Simulation summary

- V4OF6 (P4/mmm): r²SCAN+U cell volume per atom 12 Å3/atom
- tetragonal PdNa$_{2}$H$_{2}$ (I4/mmm, #139): DFT-r2SCAN net magnetic moment μ 0.0 μB/atom
- TaNbAs (P-3m1): DFT-PBE crystallographic density D$_{x}$ 10.73 g/cm3, energy relative to the most stable decomposition products 318 meV atom⁻¹, E$_{coh}$ 6.20 eV/atom, density of states at the Fermi level 1.12 per eV per atom
- monoclinic LiKS$_{2}$O$_{7}$ (P2, #3): DFT-HSE06 E$_{f}$ -1.7 eV/atom
- monoclinic Ir$_{3}$In$_{5}$Be$_{4}$S$_{16}$ (P2$_{1}$/c, #14): r²SCANh cell volume per atom 19 Å3/atom
- monoclinic B$_{8}$Se$_{12}$S$_{3}$I$_{6}$ (P2$_{1}$/m, #11): DFT-r2SCAN E$_{f}$ -0.2 eV/atom
- orthorhombic SnPtSc$_{2}$ (Pmn2$_{1}$, #31): DFT-r2SCAN crystallographic density D$_{x}$ 7.96 g/cm3, energy relative to the most stable decomposition products 58 meV atom⁻¹, E$_{coh}$ 5.24 eV/atom, density of states at the Fermi level 0.21 per eV per atom
- cubic Pd$_{3}$MgH (Pm$\bar{3}$m, #221): DFT-r2SCAN net magnetic moment μ 0.0 μB/atom
- orthorhombic CuK$_{2}$As (Cmcm, #63): DFT-r2SCAN net magnetic moment μ 0.0 μB/atom
- hexagonal AlBaGe (P$\bar{6}$m2, #187): r²SCAN+rVV10 crystallographic density D$_{x}$ 4.67 g/cm3, E$_{coh}$ 3.93 eV/atom, density of states at the Fermi level 0.461 per eV per atom
- cubic ScAgRb$_{2}$Cl$_{6}$ (Fm$\bar{3}$m, #225): DFT-HSE06 computed VBM–CBM gap 4.8 eV
- tetragonal Rb$_{2}$SbCl$_{6}$ (I4$_{1}$/amd, #141): HSEsol computed minimum vertical gap between the valence and conduction bands 0.96 eV, crystallographic density D$_{x}$ 3.14 g/cm3, energy relative to the most stable decomposition products -1 meV atom⁻¹
- Ti2TcGa (P4/mmm): the RPA on formation and cohesion (on PBEsol's orbitals) E$_{coh}$ (RPA) 5.13 eV/atom
- tetragonal Ti$_{5}$GeTe$_{2}$ (I4/mcm, #140): DFT-r2SCAN cell volume per atom 17 Å3/atom
- monoclinic IrScLaO$_{6}$ (C2/m, #12): DFT-r2SCAN cell volume per atom 14 Å3/atom
- tetragonal NiNb$_{2}$B$_{2}$H (P4/mbm, #127): DFT-r2SCAN E$_{f}$ -0.6 eV/atom
- cubic Be$_{2}$CuIr (Fm$\bar{3}$m, #225): DFT-r2SCAN rigidity modulus 79 GPa, Young modulus 211 GPa
- cubic RuTlO$_{3}$ (Pm$\bar{3}$m, #221): DFT-r2SCAN net magnetic moment μ 0.0 μB/atom
- hexagonal PtScGe (P$\bar{6}$m2, #187), spin polarization neglected: DFT-r2SCAN computed VBM–CBM gap 0.0 eV
- tetragonal GaCu$_{3}$Tl$_{2}$Se$_{4}$ (P4$_{2}$/mcm, #132): DFT-HSE06 computed VBM–CBM gap 0.8 eV
- monoclinic Ca$_{2}$H$_{13}$B$_{3}$ (C2, #5): DFT-HSE06 computed minimum vertical gap between the valence and conduction bands 5.68 eV
- cubic Au$_{2}$TmEr (Fm$\bar{3}$m, #225): DFT-PBE crystallographic density D$_{x}$ 13.44 g/cm3, energy relative to the most stable decomposition products 18 meV atom⁻¹, density of states at the Fermi level 0.51 per eV per atom
- trigonal LiI$_{7}$O$_{18}$ (P3, #143): r²SCAN+rVV10 crystallographic density D$_{x}$ 5.22 g/cm3, E$_{coh}$ 2.81 eV/atom
- hexagonal Pd$_{2}$Ir$_{4}$Tc$_{3}$Li$_{3}$ (P$\bar{6}$m2, #187): DFT-r2SCAN E$_{f}$ -0.3 eV/atom